When an O atom (bonded to 1 In and 2 Zn; 3.84 Å from the defect) at an O vacancy (charge 0; the missing O was bonded to 1 In, 1 Ga and 1 Zn; nearest metals Ga at 1.5 Å, In at 1.9 Å, Zn at 3.0 Å, Zn at 3.4 Å and Zn at 3.7 Å) in amorphous InGaZnO4 of low density (5.24 g/cm³) is calculated with HSE06 on r2SCAN geometries (remark: such values missed their lab check; a learned potential made the glass), the NQCC C_Q for ¹⁷O is 5.52 MHz.